{"formula": "Na4Ca2Ge2ICl11", "sg": "P1", "case": "close pair", "xc": "r2SCANh", "remark": "doubtful: it includes the strain energy of another functional's geometry", "E_int of the pair (< 0 for attraction) [eV]": -0.008}
{"formula": "NiCu", "sg": "C2/m", "case": "(001) surface, 4.2 Å film", "xc": "PET-OMat-S (machine-learned potential)", "surface energy per unit area [J m⁻²]": 1.94}
{"formula": "N2SiSnTi4", "sg": "P-6m2", "case": "Si_Sn^{0}, 32-atom cell, from the pure elements", "xc": "PET-OMat-S (machine-learned potential)", "formation energy E_f [eV]": -0.25}
{"formula": "C2Ge2Sc3Zr", "sg": "P3m1", "case": "Ti_Sc (site 1 of 3), 1 in 12", "xc": "r²SCAN", "substitution energy E_sub [eV]": -0.31}
{"formula": "BaZn2Si2 (barium zinc silicide)", "sg": "I4/mmm", "xc": "LDA", "mean density of states in a window of roughly ±0.2 eV centred on EF [states/eV per atom]": 0.197}
{"formula": "C7NTa4Ti4", "sg": "Fdd2", "case": "far pair", "xc": "PET-OMat-S (machine-learned potential)", "E_int of the pair (< 0 for attraction) [eV]": -0.008}
{"formula": "Ti3PdAl2", "case": "(100) film, about 10 Å thick ({110} on the underlying tetragonal axes)", "xc": "PBEsol+DMFT", "largest long-lived d-shell local moment in the paramagnetic state [μ_B]": 0.606, "maximum instantaneous local moment of a d shell [μ_B]": 1.757, "mass enhancement factor": 1.446}
{"formula": "In3Ga2P5 (indium gallium phosphide)", "sg": "I-4m2", "case": "(100)-oriented surface, 6.0 Å film", "xc": "LDA", "calculated lowest direct bandgap [eV]": 0.789}
{"formula": "Ru-Cu-Al compound RuCu4Al10", "sg": "I4/mmm", "case": "Ge_Al (site 1 of 3), 1 in 20", "xc": "r²SCAN", "substitution energy E_sub [eV]": 0.40}
{"formula": "CaCu2GeSe4", "sg": "I-42m", "xc": "HSE12s", "calculated lowest direct bandgap [eV]": 2.077}
{"formula": "Y-Zr-In compound YZr5In6", "sg": "Immm", "case": "(001)-oriented surface, 13.4 Å film", "xc": "optPBE-vdW", "work function φ [eV]": 4.06}
{"formula": "C4LaN8RbSi", "sg": "I-4", "case": "Rb_i^{0}, 30-atom cell, from the pure elements", "xc": "r²SCAN", "formation energy E_f [eV]": 1.14}